a mean-field microkinetic model on optB88-vdW//rev-vdW-DF2 (worse than guessing on published processes) predicts that thermal ALD of RuSi on Ru/Si-terminated CsCl-type RuSi(110) from Ru(Me-amd)2(CO)2, then Si2H6 (doses: 10 Pa for 2 s then 100 Pa for 10 s, with 5 s purges, Me-amd: N,N'-dimethylacetamidinate) (remark: this model missed its lab check; growth from the precursor alone may be false; the model has no sink for the precursor's carbon, so any that stays limits growth; saturation is unsure, as dense layers rebuild the surface; no growth of RuSi, with solid Si3N4 favoured; that may be false, as this functional puts deposition too far uphill; not yet steady) has a net GPC (Ru, 200 °C) of 0.011 atoms/nm² and a net GPC (Si, 200 °C) of 0.016 atoms/nm².

a mean-field microkinetic model on r2SCAN+rVV10//rev-vdW-DF2 (worse than guessing on published processes) predicts that thermal atomic layer deposition of ruthenium on Ru(10-15) from (2,4-dimethylpentadienyl)(ethylcyclopentadienyl)ruthenium and then HCOOH (doses: 10 Pa for 2 s then 100 Pa for 10 s, with 5 s purges, dmpd: 2,4-dimethylpentadienyl) (remark: this model missed its lab check; every site acts as a step edge in the model; the precursor already loosens a ligand as it lands; the model has no sink for the precursor's carbon, so any that stays limits growth; no growth of Ru, with solid C favoured; that may be false, as this functional puts deposition too far uphill) has a net GPC (Ru, 100 °C) of 0.00 atoms/nm², a net GPC (Ru, 200 °C) of 0.00 atoms/nm² and a net GPC (Ru, 300 °C) of 0.00 atoms/nm².

a mean-field microkinetic model on r2SCAN+rVV10//rev-vdW-DF2 (worse than guessing on published processes) gives thermal ALD of RuAl on Al-terminated RuAl(100) from RuCp2, then Al(CH3)3 (doses: 10 Pa for 2 s then 100 Pa for 10 s, with 5 s purges) (remark: this model missed its lab check; the model has no sink for the precursor's carbon, so any that stays limits growth; no growth of RuAl, with solid C favoured; that may be false, as this functional puts deposition too far uphill; the co-reactant alone keeps depositing its own metal) a net GPC (Ru, 300 °C) of 0.0098 atoms/nm².